DFT (r2SCAN) run on MoN (molybdenum mononitride) (space group Pnma), point defect Ni_i finished: Bader charge of Ni = 0.24 e, magnetic moment of Ni = 0.0 μB, relaxation volume = 12.2 Å³, shortest Ni-N distance = 1.81 Å